Crystal, System, measured, Theory, Theoretical direct band gap [eV]
NaCl-type strontium monoselenide, "-2.4% uniaxial strain along [110], other dimensions held", "unstrained SrSe (NaCl type, Fm-3m): smallest direct gap 4.47 eV (single crystal, 2 K, direct gap at X point)", GGA-PBE, 2.582